Calculated properties

Na5WNO4 [Cmc21], Si substituting for N, 1 in 4 by DSH => net spin magnetization integrated over the cell 1 Bohr magnetons
FeYF6, Co-on-Fe substitution (Co_Fe) in a sheet, Co doping level: 16.7% by DFT (PBEsol) => net spin magnetization integrated over the cell 29 Bohr magnetons, largest local magnetic moment (spin contribution) 4.050 Bohr magnetons